First-principles data

HSE06 on r2SCAN geometries predicts that an O atom (bonded to 2 Ga and 2 Zn; 2.49 Å from the defect) at an O vacancy holding one H (charge -1; as H on metal; the missing O was bonded to 1 In, 1 Ga and 1 Zn; nearest metals Ga at 1.7 Å, In at 2.1 Å, Zn at 2.5 Å, Ga at 2.9 Å and Ga at 3.1 Å) in amorphous phase of In-Ga-Zn-O with 1:2:1 cation stoichiometry (remark: such values missed their lab check; a learned potential made the glass; it may ionize in a larger cell; metals trap two of the electrons, and in HSE06 such forms are almost never as stable as charge +1) has a ¹⁷O C_Q of -2.76 MHz.
DFT (r2SCAN) predicts that an In atom (bonded to 5 O; to 6 O without the defect; 2.49 Å from the defect) at interstitial H (charge -1; as H on metal; nearest metals Ga at 1.6 Å, In at 2.5 Å, In at 2.7 Å, Ga at 3.2 Å and Ga at 3.3 Å) in amorphous phase of In-Ga-Zn-O with 3:2:1 cation stoichiometry (remark: such values missed their lab check, which had only other elements; a learned potential made the glass; usually not the lowest form at this charge; includes a lasting rearrangement of the glass) has a C_Q(¹¹⁵In) of 176 MHz and an asymmetry parameter η of the electric field gradient tensor of 0.24.
HISS predicts that an O$_{2}$ molecule at an interstitial site in amorphous InGaZnO with an In:Ga:Zn ratio of 2:1:3 (at a site beside a void where it rests at charge 0 as a triplet O2 molecule, with O bonded to Zn at 2.39 Å, and O bonded to Zn at 2.20 Å, Zn at 2.35 Å) (remark: a learned potential made the glass; not checked against measurements, and a related check on crystals missed; one site in one model) has a U_eff of -0.14 eV.
r2SCAN + Boltzmann transport predicts that intermetallic Cu$_{2}$ScAl [Fm-3m] (remark: this method missed its lab check) has an EMFP at 295 K (ρλ product / phonon-limited resistivity) of 9.34 nm and an electronic mean free path at 295 K, weighted by contribution to the current of 10.4 nm.
r2SCAN-D4//ωB97X-D3(BJ) predicts that the gas-phase dissociative ionization e⁻ + SiCl2(OMe2) → SiCl2 + Me2O⁺ + 2 e⁻ (remark: not checked against measurements) has a thermodynamic threshold energy at 0 K of 10.13 eV.
r2SCAN ΔSCF predicts that an arsenic–oxygen defect pair (As$_{\mathrm{Si}}$–O$_{\mathrm{i}}$) in elemental silicon-I (charge +1, atom: As with 4 Si at 2.38 to 2.43 Å and 1 O at 2.95 Å, part of the defect) (remark: such values missed their lab check; one k-point can split like atoms by about 0.3 eV) has a ΔE$_{B}$(As 3d) relative to As_Si (q = +1) of -0.14 eV, an initial-state term of ΔE$_{B}$(As 3d) (reference: As on the Si site, defect charge +1) of -0.17 eV and a core-hole screening contribution to the As 3d binding-energy shift with respect to substitutional As_Si with charge +1 of 0.03 eV.
rev-vdW-DF2 gives cyclo[C(C(CH)(CH$_{2}$))CH(O)CHC(C)CHCH](ads) + O(ads) → cyclo[C(C(C)(CH$_{2}$))CH(O)CHC(C)CHCH](ads) + OH(ads) on Ru(0001) (remark: not checked against measurements) a ΔE$_{rxn}$ (species adsorbed separately) of 0.47 eV.
ωB97M-V//ωB97X-D3(BJ) predicts that the gas-phase oxidative addition of CH$_{4}$ to Rh(acac) giving RhH(acac)(CH$_{3}$) (acac: acetylacetonate) (remark: this method missed its lab check on activation energies; a ground state's spin is unsure) has a transition-state enthalpy relative to the separated reactants at 298 K for the triplet pathway of 29.1 kJ/mol.
r2SCAN+rVV10 predicts that MeSO3H adsorbed on hydroxylated anatase TiO2(001), with 4.7 terminal OH per nm² (coverage 0.78 per nm², intact) (remark: the real surface's reconstruction is left out; at best metastable, as a reacted form is lower in r2SCAN+rVV10) has a total Bader charge summed over the adsorbate atoms, net of nuclear charge of -0.01 e and an adsorbate-induced shift of the vacuum level of 0.30 eV.
DFT (r2SCAN) gives interstitial F at the 52.2° Σ75 asymmetric GB in bcc Mo with (3 -4 0)/(2 -11 10) planes (site ranked 67 of 129 from the most stable by a learned potential, 0.67 solute atoms per nm²) a minimum F-Mo distance of 2.11 Å, a net atomic charge of the F solute from Bader analysis of -0.83 e and a Voronoi cell volume of the F solute of 11.0 Å^3.
RPBE on rescaled r2SCAN geometries gives the oxygen interstitial (O$_{\mathrm{i}}$) in pentatitanium trisilicide (Ti$_{5}$Si$_{3}$) [P6$_{3}$/mcm] (under 1 bar of O2, if no compound forms) (remark: not checked against measurements; beyond the dilute limit, so only a formal value) a log10 of the equilibrium concentration of dissolved O in atoms per host atom at 100 °C of 59.8, a log10 of the equilibrium concentration of dissolved O in atoms per host atom at 400 °C of 30.7 and a log10 of the equilibrium concentration of dissolved O in atoms per host atom at 800 °C of 17.4.
scalar-relativistic Hartree-Fock predicts that the isolated neutral Co–I diatomic system (lowest electronic state found, relative to the separate atoms) (remark: not checked against measurements) has an E$_{int}$ at R = 0.7 Å of 674.4 eV, an E$_{int}$ at R = 0.8 Å of 419.0 eV, an E$_{int}$ at R = 0.9 Å of 265.7 eV, an E$_{int}$ at R = 1 Å of 166.3 eV, an E$_{int}$ at R = 1.1 Å of 106.2 eV and an E$_{int}$ at R = 1.2 Å of 70.40 eV.